Simulation summary

## NiCuAl2 (R3m), (11-20) surface, 4.1 Å film
HSE06 results
theoretical VBM–CBM gap: 0.00 eV

## HgZn2Te3 (Imm2), (010) surface, 13.2 Å film
HISS+SOC results
theoretical VBM–CBM gap: 1.87 eV

## (001) Al surface (P4132, #213), 8.7 Å film
LDA results
theoretical VBM–CBM gap: 0.00 eV
experiment: bulk Al (Fm-3m): band gap = 0 eV (a metal, no gap)

## orthorhombic CaZrO3 (Pnma)
r2SCAN+rVV10 results
theoretical VBM–CBM gap: 4.59 eV

## Pt4AgCu5 (P4/mmm, #123)
HSE06 results
theoretical VBM–CBM gap: 0.00 eV

## Ba3MnN3 (P63/m, #176)
BLYP results
theoretical VBM–CBM gap: 0.00 eV

## Ni4Zn, (110) film, about 12 Å thick ({210} on the underlying cubic axes), with Cu for the outermost Ni
HISS results
theoretical VBM–CBM gap: 0.00 eV

## Cr2Rh3Zn (P4/mmm), (101) surface, 5.7 Å film
PBEsol results
theoretical VBM–CBM gap: 0.00 eV

## (100) BaAu2GaSi surface (P4/nmm, #129), 6.8 Å film
HSE06 results
theoretical VBM–CBM gap: 0.00 eV

## (110) PbClBr surface (Pnma, #62), 5.9 Å film
SOGGA results
theoretical VBM–CBM gap: 3.32 eV

## (100) HfTaSi surface (P4/nmm, #129), 5.7 Å film
SCAN+rVV10 results
theoretical VBM–CBM gap: 0.00 eV

## La2FeCoSn2N2 (P-4m2, #115)
HSE06 results
theoretical VBM–CBM gap: 0.00 eV

## (010) Y3Ru2Ge4 surface (C2/m, #12), 8.6 Å film
PBEsol results
theoretical VBM–CBM gap: 0.00 eV

## rock-salt SrS (Fm-3m), (110) surface, 6.3 Å film
HSE06 results
theoretical VBM–CBM gap: 2.22 eV
experiment: bulk SrS (face-centred cubic, Fm-3m): band gap = 4.3 eV

## (001) CsHg2GaTe4 surface (I222, #23), 9.4 Å film
HSE06 results
theoretical VBM–CBM gap: 2.44 eV

## RhNi2Te6 (P-31m), (10-10) surface, 5.8 Å film
PBEsol+DMFT results
theoretical VBM–CBM gap: 0.00 eV